TiN [Fm-3m], adsorbed atomic O on the (100) surface, unreconstructed, with the step along [010], on the vicinal (501) surface with terraces 10.5 Å wide, one O per 8.4 Å of step, with O at the step, bonded to 1 N of the step's edge | GGA-PBEsol | height relative to the unrelaxed step edge 1.17 Å | in-plane offset Δx from the unrelaxed step edge in the step-down direction 0.52 Å | minimum O-N distance 1.37 Å